## TS of the ligand exchange RuF5(g) + GeH4(g) → RuHF4(g) + GeH3F(g), quartet path
ωB97X-D3(BJ) results
incipient Ge–F bond distance: 2.14 Å
Mayer's bond order for the nascent germanium-fluorine bond: 0.28